{"formula": "hydroxylated α-cristobalite SiO2(101) with 4.9 single silanols per nm²", "case": "reaction O-MoOCl3* + H2O → O-MoOCl2(OH)* + HCl (co-reactant's ligand exchange; following O-H* + MoOCl4 → O-MoOCl3* + HCl; the grafted Mo is bonded to one O of the surface), periodic surface cell, 1.63 nm²", "xc": "transition-state theory on ωB97M-V//r2SCAN+rVV10", "remark": "r2SCAN+rVV10 missed its lab check on barriers; the products lie above the transition state", "log10 of the rate in s⁻¹ per unoccupied site for gas-phase reactant at 1 Torr crossing the barrier at 100 °C": 3.5, "log10 of the rate in s⁻¹ per unoccupied site for gas-phase reactant at 1 Torr crossing the barrier at 200 °C": 3.0, "log10 of the rate in s⁻¹ per unoccupied site for gas-phase reactant at 1 Torr crossing the barrier at 300 °C": 2.7, "log10 of the rate in s⁻¹ per unoccupied site for gas-phase reactant at 1 Torr crossing the barrier at 400 °C": 2.4, "log10 of the rate constant in s⁻¹ from the adsorbed state at 100 °C": 3.6, "log10 of the rate constant in s⁻¹ from the adsorbed state at 200 °C": 5.4}
{"formula": "hydroxylated monoclinic HfO2(-111) surface (2.3 terminal OH/nm², 2.3 bridging OH/nm²)", "case": "N atom (bonded to 2 H and N; accepting an H bond from O, donating an H bond to O) of intact adsorbed N2H4, adsorbed at a surface density of 0.76 × 10¹⁴ per cm²", "xc": "r2SCAN+rVV10", "bonded N–H distance [Å]": 1.02, "interatomic distance between bonded N atoms [Å]": 1.44, "H···acceptor distance of the hydrogen bond accepted from O [Å]": 2.21, "hydrogen-bond distance from the donated H to the O acceptor [Å]": 2.26, "Δz above the uppermost heavy atom of the adsorbate-free surface [Å]": 1.3}
{"formula": "gallium monoarsenide (GaAs)", "case": "arsenic–vacancy complex (AsGa–VGa), q = -1", "xc": "r2SCAN", "Bader charge on a single As atom at 3.9 Å from the defect centre [e]": -0.53, "Bader charge on a single As atom at 4.3 Å from the defect centre [e]": -0.47, "2-atom average of the Ga net atomic charge (Bader) at 4.4 Å from the defect center [e]": 0.64, "2-atom average of the Ga net atomic charge (Bader) at 5.2 Å from the defect center [e]": 0.64, "Bader charge on a single Ga atom at 5.8 Å from the defect centre [e]": 0.65}
{"formula": "Cr–Kr pair (neutral atoms, isolated)", "case": "lowest state found, head-on (180° c.m. scattering), c.m. energies", "xc": "scalar-relativistic ωB97M-V", "remark": "not checked against measurements", "distance of closest approach at 1000 eV [Å]": 0.564, "distance of closest approach at 3000 eV [Å]": 0.3902}
{"formula": "AlOI → AlO + I (gas phase)", "xc": "B2GP-PLYP-D3(BJ)//ωB97X-D3(BJ)", "remark": "not checked against measurements", "bond dissociation energy D_0 [eV]": 3.17}
{"formula": "Ga2O3 with an amorphous structure", "case": "O atom (bonded to 3 Ga at 1.87 to 1.99 Å), sample 1, generated by quenching, no defect introduced", "xc": "r2SCAN with semicore states", "remark": "such values missed their lab check; a learned potential made the glass; the sign means little, as η is near 1", "¹⁷O QCC (C_Q) [MHz]": -3.09}
{"formula": "α-AlF3(01-12) at its sixfold site", "case": "ligand transfer F* + BCl3 → Cl* + BFCl2, which hands Cl to a top Al atom (originally bonded to 6 F; already with 2 Cl in place of as many F), 1.92 nm² cell", "xc": "RPBE//r2SCAN+rVV10", "remark": "not checked against measurements; a state may be metastable", "ΔE_rxn (separated reactants → separated products, lowest-energy surface configuration found) [eV]": 0.51}
{"formula": "bilayer of WSSe (S-W-Se from the bottom) on WSSe (Se-W-S from the bottom) midway between AbA BcB and AbA CaC stacking", "case": "stacking read from the bottom up, capitals denote anions, electrostatically doped in a symmetric double-gate geometry, carrier temperature 300 K, ions clamped", "xc": "rev-vdW-DF2", "remark": "not checked against measurements", "electronic free energy minus that of the AbA BcB-stacked structure, both doped with 3×10¹³ electrons per square centimeter [meV per unit cell]": 16.73}
{"formula": "solid Rh(C15H23Si2)(cod) (C15H23Si2 has SMILES C[Si](C)(C)c1cc([Si](C)(C)C)[c-]2ccccc12)", "case": "molecular crystal, sp. gr. P21/c, Z(primitive) = 4, assumed isotypic with the Co analogue", "xc": "rev-vdW-DF2", "mean r(Rh–C) [Å]": 2.211, "shortest nonbonded H...H distance between molecules [Å]": 2.10, "intermolecular d_min(C···H) [Å]": 2.71, "shortest nonbonded C...C distance between molecules [Å]": 3.43}
{"formula": "amorphous InGaZnO4 of low density (5.53 g/cm³)", "case": "O atom (bonded to 2 Ga and 1 Zn; 3.03 Å from the defect) at an O vacancy holding one H (charge -1; as H on metal; the missing O was bonded to 1 In, 1 Ga and 2 Zn; nearest metals Zn at 1.9 Å, Ga at 1.9 Å, In at 2.3 Å, Zn at 2.4 Å and Ga at 3.5 Å)", "xc": "r2SCAN", "remark": "not checked against measurements; a learned potential made the glass; it may ionize in a larger cell; metals trap two of the electrons, and in HSE06 such forms are almost never as stable as charge +1; without the cell's charged background, about 0.2 eV higher per unit of positive charge; with the core hole its sign may differ", "O 1s binding energy shift without final-state effects, relative to the O average in the defect-free film [eV]": -0.55, "initial-state chemical shift of the O 1s XPS binding energy from the same atom's defect-free value [eV]": -0.37}
{"formula": "θ-CuAl2(001) slab with one Mo atom substituted at the Cu site 1.0 Å below its Al-terminated surface", "xc": "BEEF-vdW on rescaled rev-vdW-DF2 geometries", "remark": "the same calculation in rev-vdW-DF2 missed its lab check on pure metals", "substitutional formation energy E_form (Mo supplied by solid molybdenum, Cu removed to solid copper) [eV]": 0.67, "energy of the impurity at this site relative to the same kind of site 3.5 Å deep (negative means more stable here) [eV]": -0.54}
{"formula": "bare, unpassivated (110) RuAl", "case": "Ge atom (in ClGe; bonded to Cl, and to 2 Ru of the surface) of reacted GeCl4 (split into ClGe (on Ru) and 3 × Cl (on Al and Ru)), adsorbed at a surface density of 1.00 × 10¹⁴ per cm²", "xc": "PBEsol ΔSCF on r2SCAN+rVV10 geometries", "remark": "its lab check passed, but had no case like this; a 3p hole stands in for the 3d one; other products may be lower", "Ge 3d5/2 core-level binding energy relative to EF (calibrated against one experimental peak) [eV]": 29.38}